Calculated properties

Hf2Mn7 (C2/m) by r2SCAN → density of states at the Fermi energy 0.82 per eV per atom
LaZn3Ge2 (C2/m) by r2SCAN → density of states at the Fermi energy 0.34 per eV per atom
Nb12Au3Al (Pmmm) by r2SCAN → density of states at the Fermi energy 1.39 per eV per atom
RuSn6Bi2 (P-62m) by r²SCAN+rVV10 → density of states at the Fermi energy 0.48 per eV per atom
SrAcB12 (Fm-3m) by r2SCAN → density of states at the Fermi energy 0.068 per eV per atom
Sr3Pd3Al (C2/m) by r2SCAN → density of states at the Fermi energy 0.46 per eV per atom
RaAgAmS3 (C2/m) by r²SCAN+rVV10 → density of states at the Fermi energy 0.38 per eV per atom
Ag3Au6Ga (P21/m) by r2SCAN → density of states at the Fermi energy 0.28 per eV per atom
Pb2P3O10 (Cm) by r2SCAN → density of states at the Fermi energy 0.32 per eV per atom
MgNi6Al5 (Immm) by r2SCAN → density of states at the Fermi energy 0.43 per eV per atom
Mg2In9Ga (P4/mmm) by r2SCAN → density of states at the Fermi energy 0.40 per eV per atom
TaRh2Pt6 (P42/mnm) by r2SCAN → density of states at the Fermi energy 0.94 per eV per atom
Mn5Co6Sb (Immm) by r2SCAN → density of states at the Fermi energy 0.58 per eV per atom
WMo3 (Fm-3m) by r2SCAN → density of states at the Fermi energy 0.53 per eV per atom
Y4CNS2 (P-3m1) by r2SCAN → density of states at the Fermi energy 0.25 per eV per atom
RhPt4In (C2/m) by r2SCAN → density of states at the Fermi energy 1.06 per eV per atom